HSE06 predicts that the Li_{Ga}-Li_{Ga} complex in beta-Ga2O3 (space group No. 12) (charge -1, spin 1/2, on the Ga site with 4 O at a mean 1.84 Å and the Ga site with 4 O at a mean 1.84 Å, about C2 symmetry, nucleus: Ga with 6 O at 1.94 to 2.10 Å, 1.94 Å from the atom with the most spin, mean of 2 alike) has a ⁶⁹Ga quadrupole coupling constant of 13.7 MHz, an EFG asymmetry (Vxx − Vyy)/Vzz of 0.66, a Voronoi spin population of the atom of -0.003 electrons, a Ns↑ − Ns↓ in the atom's PAW sphere of -0.003 electrons, a l = 1 component of the spin population in the atom's PAW sphere of -0.004 electrons and a d contribution to the site's PAW-sphere spin magnetisation of 0.001 electrons.
BEEF-vdW on rev-vdW-DF2 geometries predicts that an ordered monolayer of the phosphonic acid C6H6F9O3P (R-PO(OH)2 → RPO3H* + ½ H2, R = 1H,1H,2H,2H-perfluorohexyl) on clean gold (111) surface (2.29 molecules per nm², 1 per cell) (remark: this kind of calculation missed its lab check; such changes were mostly too negative; without the herringbone reconstruction) has a work function change upon coating of 0.82 eV.
r2SCAN gives the point defect V_{Ti} in tetragonal SrTiO3 (net spin 0 μB at charge 0 and 1 μB at charge -1, in a metastable form at charge 0) (remark: a lower electronic state was found; one charge is never the lowest (negative U); one charge would lose its carrier to a band; depends on the cell's size; may include a distortion of the host itself; such values missed their lab check) a luminescence band width at 0 K for capture of an electron by the defect with charge 0 of 0.41 eV.
HSE06 on r2SCAN geometries gives an O atom (bonded to 3 In and 1 Ga; 3.99 Å from the defect) at an O vacancy (charge 0; the missing O was bonded to 2 In and 2 Zn; nearest metals Zn at 1.5 Å, In at 1.9 Å, In at 2.0 Å, Zn at 2.9 Å and Zn at 3.5 Å) in amorphous In-Ga-Zn-O (In:Ga:Zn = 5:1:3) (remark: such values missed their lab check; a learned potential made the glass; the structure isn't a minimum in HSE06) a ¹⁷O NMR quadrupolar coupling parameter C_Q of 2.89 MHz.
r2SCAN gives the point defect Be_{Ta} in TaN (space group No. 189) (the lowest of the inequivalent sites, rich limits set by the pure elements or spontaneous vacancies, ignoring other compounds) (remark: not checked against measurements; may not be converged with the cell's size) a heat of solution of bulk beryllium at the Ta-rich limit of 2.15 eV and a heat of solution of bulk beryllium at the N-rich limit of -0.55 eV.
r2SCAN predicts that N occupying a lattice site of Si with additional H near the interface between a film of Si3N4 and its Si(001) substrate (2.1 Å into the Si from interface 1) (remark: one site in one model; this method missed its lab check) has a N–H bond length in charge state 0 of 1.015 Å, a harmonic-approximation N-H stretch wavenumber ν̃ at q = 0 of 3487 cm^-1, an anharmonic N–H stretching frequency, charge state 0 of 3324 cm^-1, a harmonic vibrational frequency of the N-D stretch, charge 0 of 2548 cm^-1 and an anharmonically corrected N-D stretch wavenumber for charge state 0 of 2461 cm^-1.
optB88-vdW//rev-vdW-DF2 gives the reaction AlH2(hfac)* → AlH(hfac)* + H* on Al/Cu-terminated θ-CuAl2(101) (hfac: hexafluoroacetylacetonate) (remark: this method puts whole depositions too far uphill) a ΔE_rxn (species adsorbed separately) of -0.33 eV.
PBEsol + Kubo-Greenwood gives amorphous-phase Ti54Al36N10 (melt-quenched, atoms at rest) (remark: the same calculation in r2SCAN missed its lab check on glasses; a learned potential made the glass) a zero-temperature resistivity of 203 μΩ cm.
r2SCAN molecular dynamics gives the recoil ejection of NH3 from the surface of β-Si3N4(0001) functionalized with 6.0 NH2 and 6.0 NH per nm² and then modified by adding 1.3 HF per nm² (kick along the outward normal to the group NH3 as a whole, which has no covalent bonds to the surface and whose N lies 0.64 Å below the highest atom, 1.50 nm² cell at 0 K) (remark: not checked against measurements; may be off, as the trajectory didn't conserve energy well) an estimated kinetic energy of outward center-of-mass motion of escaped NH3 for a recoil of 0.4487 eV of 0.02 eV.
harmonic transition-state theory on optB88-vdW//rev-vdW-DF2 gives the Mo(acac)3* → Mo(CH3C(O)CC(CH3)O)(acac)2* + H* step on molybdenum (110) bearing 14.3 adsorbed Zn atoms per nm² (1.75 nm² cell, acac: acetylacetonate) (remark: the same calculation in rev-vdW-DF2 missed its lab check on clean surfaces' barriers; may be too fast, as any rise to the separated fragments isn't counted) a log10 of the forward rate constant in s⁻¹ at 200 °C of -5.2, a log10 of the forward rate constant in s⁻¹ at 300 °C of -2.3, a log10 of the forward rate constant in s⁻¹ at 400 °C of -0.3 and a reactive sticking coefficient at 300 °C (log10) of -14.4.
HSE06 ΔSCF on r2SCAN+rVV10 geometries gives a C atom (in C4H9S; bonded to 3 H and C) of reacted BuSH (split into C4H9S (on Zr) and H (on O)) on bare monoclinic-phase ZrO2 (-111) substrate (coverage 0.75 per nm²) (remark: not checked against measurements; other products may be lower) a core-level C 1s binding-energy shift (relative to C bonded to 3 H and C in gaseous BuSH) of -0.75 eV.
HSE06 gives the S_{C}-V_{Si} complex in 4H-SiC (space group No. 186) (4H polytype, charge 0, spin 1, on the hexagonal site of C and the hexagonal site of Si, about Cs symmetry) a total spin-up minus spin-down population of the C atoms of 1.90 electrons, a total spin-up minus spin-down population of the S atoms of 0.02 electrons and a total spin-up minus spin-down population of the Si atoms of 0.08 electrons.